Computed values

When an O atom (bonded to 2 In and 2 Zn; 3.87 Å from the defect) at an O vacancy holding one H (charge -1; as H on metal; the missing O was bonded to 1 In, 1 Ga and 1 Zn; nearest metals In at 1.9 Å, Ga at 2.1 Å, Zn at 2.1 Å, Ga at 2.8 Å and Ga at 3.2 Å) in amorphous InGaZnO4 is calculated with HSE06 on r²SCAN geometries (remark: such values missed their lab check; a learned potential made the glass; it may ionize in a larger cell; metals trap two of the electrons, and in HSE06 such forms are almost never as stable as charge +1), the ¹⁷O C_Q is -1.95 MHz.